Simulation summary

the Ge + Rb system (two neutral atoms in free space) (Ge → Rb (at rest), vs. E_lab, classical scattering on the repulsive part of V(r), lowest state found) was studied in scalar-relativistic r2SCAN (remark: not checked against measurements), where its elastic stopping cross section at 185 eV equals 405 eV Å², its elastic stopping cross section at 555 eV equals 725 eV Å², its elastic stopping cross section at 1850 eV equals 1310 eV Å² and its elastic stopping cross section at 5549 eV equals 2060 eV Å².

the Ta + W system (two neutral atoms in free space) (W → Ta (at rest), vs. E_lab, classical scattering on the repulsive part of V(r), lowest state found) was studied in scalar-relativistic r2SCAN (remark: not checked against measurements), where its elastic stopping cross section at 202 eV equals 494 eV Å², its elastic stopping cross section at 605 eV equals 1030 eV Å², its elastic stopping cross section at 2016 eV equals 2110 eV Å² and its elastic stopping cross section at 6048 eV equals 3790 eV Å².

the Sc + Ru system (two neutral atoms in free space) (Ru → Sc (at rest), vs. E_lab, classical scattering on the repulsive part of V(r), lowest state found) was studied in scalar-relativistic r2SCAN (remark: not checked against measurements), where its elastic stopping cross section at 325 eV equals 500 eV Å², its elastic stopping cross section at 974 eV equals 980 eV Å², its elastic stopping cross section at 3248 eV equals 1840 eV Å² and its elastic stopping cross section at 9745 eV equals 2780 eV Å².

the Mn + Br system (two neutral atoms in free space) (Br → Mn (at rest), vs. E_lab, classical scattering on the repulsive part of V(r), lowest state found) was studied in scalar-relativistic r2SCAN (remark: not checked against measurements), where its elastic stopping cross section at 245 eV equals 456 eV Å², its elastic stopping cross section at 736 eV equals 846 eV Å², its elastic stopping cross section at 2454 eV equals 1490 eV Å² and its elastic stopping cross section at 7363 eV equals 2220 eV Å².

an isolated pair of neutral Se and Os atoms (lowest electronic state found, classical scattering by the repulsive part of the potential, Os striking Se at rest, by laboratory energy) was studied in scalar-relativistic r2SCAN (remark: not checked against measurements), where its elastic stopping cross section at 341 eV equals 666 eV Å², its elastic stopping cross section at 1023 eV equals 1320 eV Å², its elastic stopping cross section at 3409 eV equals 2490 eV Å² and its elastic stopping cross section at 10227 eV equals 4160 eV Å².

Within scalar-relativistic r2SCAN, an isolated pair of neutral Br and Cd atoms (lowest electronic state found, classical scattering by the repulsive part of the potential, Cd striking Br at rest, by laboratory energy) (remark: not checked against measurements) is found to have an elastic stopping cross section at 241 eV of 552 eV Å², an elastic stopping cross section at 722 eV of 1060 eV Å², an elastic stopping cross section at 2407 eV of 1990 eV Å² and an elastic stopping cross section at 7221 eV of 3110 eV Å².

Within scalar-relativistic r2SCAN, the Pd + Pb system (two neutral atoms in free space) (Pd → Pb (at rest), vs. E_lab, classical scattering on the repulsive part of V(r), lowest state found) (remark: not checked against measurements) is found to have an elastic stopping cross section at 151 eV of 390 eV Å², an elastic stopping cross section at 454 eV of 771 eV Å², an elastic stopping cross section at 1514 eV of 1480 eV Å² and an elastic stopping cross section at 4541 eV of 2490 eV Å².

the V + Zr system (two neutral atoms in free space) (V → Zr (at rest), vs. E_lab, classical scattering on the repulsive part of V(r), lowest state found) was studied in scalar-relativistic r2SCAN (remark: not checked against measurements), where its elastic stopping cross section at 156 eV equals 267 eV Å², its elastic stopping cross section at 468 eV equals 513 eV Å², its elastic stopping cross section at 1558 eV equals 945 eV Å² and its elastic stopping cross section at 4675 eV equals 1420 eV Å².

Within scalar-relativistic r2SCAN, the F + Ga system (two neutral atoms in free space) (F → Ga (at rest), vs. E_lab, classical scattering on the repulsive part of V(r), lowest state found) (remark: not checked against measurements) is found to have an elastic stopping cross section at 127 eV of 107 eV Å², an elastic stopping cross section at 382 eV of 187 eV Å², an elastic stopping cross section at 1272 eV of 294 eV Å² and an elastic stopping cross section at 3817 eV of 403 eV Å².

the Cu + Pt system (two neutral atoms in free space) (Pt → Cu (at rest), vs. E_lab, classical scattering on the repulsive part of V(r), lowest state found) was studied in scalar-relativistic r2SCAN (remark: not checked against measurements), where its elastic stopping cross section at 407 eV equals 657 eV Å², its elastic stopping cross section at 1221 eV equals 1280 eV Å², its elastic stopping cross section at 4070 eV equals 2460 eV Å² and its elastic stopping cross section at 12210 eV equals 4180 eV Å².

Within scalar-relativistic r2SCAN, the Ru + Xe system (two neutral atoms in free space) (Ru → Xe (at rest), vs. E_lab, classical scattering on the repulsive part of V(r), lowest state found) (remark: not checked against measurements) is found to have an elastic stopping cross section at 177 eV of 477 eV Å², an elastic stopping cross section at 531 eV of 926 eV Å², an elastic stopping cross section at 1770 eV of 1720 eV Å² and an elastic stopping cross section at 5309 eV of 2800 eV Å².

Within scalar-relativistic r2SCAN, the O + Mn system (two neutral atoms in free space) (Mn → O (at rest), vs. E_lab, classical scattering on the repulsive part of V(r), lowest state found) (remark: not checked against measurements) is found to have an elastic stopping cross section at 443 eV of 301 eV Å², an elastic stopping cross section at 1330 eV of 537 eV Å², an elastic stopping cross section at 4434 eV of 902 eV Å² and an elastic stopping cross section at 13302 eV of 1150 eV Å².

Within scalar-relativistic r2SCAN, the Ge + Br system (two neutral atoms in free space) (Ge → Br (at rest), vs. E_lab, classical scattering on the repulsive part of V(r), lowest state found) (remark: not checked against measurements) is found to have an elastic stopping cross section at 191 eV of 388 eV Å², an elastic stopping cross section at 573 eV of 714 eV Å², an elastic stopping cross section at 1909 eV of 1320 eV Å² and an elastic stopping cross section at 5727 eV of 2060 eV Å².

the Co + Ba system (two neutral atoms in free space) (Co → Ba (at rest), vs. E_lab, classical scattering on the repulsive part of V(r), lowest state found) was studied in scalar-relativistic r2SCAN (remark: not checked against measurements), where its elastic stopping cross section at 143 eV equals 246 eV Å², its elastic stopping cross section at 429 eV equals 486 eV Å², its elastic stopping cross section at 1429 eV equals 923 eV Å² and its elastic stopping cross section at 4287 eV equals 1470 eV Å².

the Kr + Ba system (two neutral atoms in free space) (Kr → Ba (at rest), vs. E_lab, classical scattering on the repulsive part of V(r), lowest state found) was studied in scalar-relativistic r2SCAN (remark: not checked against measurements), where its elastic stopping cross section at 161 eV equals 457 eV Å², its elastic stopping cross section at 483 eV equals 809 eV Å², its elastic stopping cross section at 1610 eV equals 1420 eV Å² and its elastic stopping cross section at 4831 eV equals 2230 eV Å².

Within scalar-relativistic r2SCAN, the O + Si system (two neutral atoms in free space) (O → Si (at rest), vs. E_lab, classical scattering on the repulsive part of V(r), lowest state found) (remark: not checked against measurements) is found to have an elastic stopping cross section at 157 eV of 147 eV Å², an elastic stopping cross section at 471 eV of 232 eV Å², an elastic stopping cross section at 1570 eV of 321 eV Å² and an elastic stopping cross section at 4709 eV of 379 eV Å².